DFT results

## CrS [P63/mmc]
PET-OMat-S (machine-learned potential) results
remark: not the ground state
bulk elastic modulus: 68 GPa

## Pd6HfGe4 [P-6m2], on the lattice of Ni6HfGe4
PBEsol results
bulk elastic modulus: 418 GPa

## intermetallic Zr<sub>2</sub>PdNi<sub>3</sub>In<sub>2</sub> [P-4m2]
r2SCAN results
bulk elastic modulus: 152 GPa

## BaAgNaSe<sub>2</sub> (barium silver sodium selenide) [Cmme]
HSE06 results
bulk elastic modulus: 34 GPa

## IrAu5 [Cmmm]
SevenNet-0 (machine-learned potential) results
bulk elastic modulus: 156 GPa

## intermetallic AgCu<sub>2</sub>Ga<sub>5</sub> [Cm]
PET-OMat-S (machine-learned potential) results
bulk elastic modulus: 66 GPa

## CaAg [Pm-3m]
SevenNet-0 (machine-learned potential) results
bulk elastic modulus: 39 GPa

## intermetallic PdNiAu<sub>6</sub> [I4/mmm]
PET-OMat-S (machine-learned potential) results
bulk elastic modulus: 144 GPa

## ordered CdS<sub>0.2</sub>Se<sub>0.2</sub>Te<sub>0.6</sub> [R3m]
MACE-MPA-0 (machine-learned potential) results
bulk elastic modulus: 37 GPa

## intermetallic TiPtAl<sub>2</sub> [P4/mmm]
PET-OMat-S (machine-learned potential) results
bulk elastic modulus: 131 GPa

## In3Al2AsSb4 [Imm2]
SevenNet-0 (machine-learned potential) results
bulk elastic modulus: 44 GPa

## B2 TiRu [Pm-3m]
PBEsol results
bulk elastic modulus: 235 GPa

## TaIr3Ga2 [P4/mmm], at 5 GPa
PBEsol results
bulk elastic modulus: 291 GPa

## intermetallic HfMn<sub>2</sub>Zn<sub>3</sub> [P4/mmm], using the HfTi<sub>2</sub>Zn<sub>3</sub> cell parameters
PET-OMat-S (machine-learned potential) results
bulk elastic modulus: 66 GPa

## intermetallic NbRuCoTi [F-43m]
PET-OMat-S (machine-learned potential) results
remark: not the ground state
bulk elastic modulus: 192 GPa

## SiBr<sub>3</sub>At [Pmn2<sub>1</sub>]
PET-MAD-S 1.6+D3(BJ) (machine-learned potential) results
bulk elastic modulus: 7 GPa